Calculated properties

Q: What does r2SCAN+rVV10 give for the reaction Si-H + NH3 → Si-NH2 + H2 of one molecule with one Si-H bond in Si₄₆N₃₂C₂₆H₂₈ model of a-SiCN:H at 21 at% H (reaction at Si having 1 Si–H, 2 Si–N and 1 Si–C bonds, cleaving a representative 1.47 Å bond to H that is coordinated to 1 Si) (remark: this method missed its lab check on reaction energies; the glass is a bond-switching model; this glass's gap and easiest reactions may be those of defects)?
A: The E(reacted glass) + E(gas-phase by-product) − E(pristine glass) − E(gas-phase reactant) is 0.07 eV.